Simulation summary

| compound | functional | remark | valence band discontinuity ΔEv (positive if higher in HoAuSn) [eV] | conduction band discontinuity ΔEc (positive if higher in HoAuSn) [eV] |
|---|---|---|---|---|
| HoAuSn(110) (F-43m)/CuGaS2(101) (I-42d) heterostructure | r²SCAN+rVV10 with HSE06 band edges | 4f levels left out | 1.23 | -0.910 |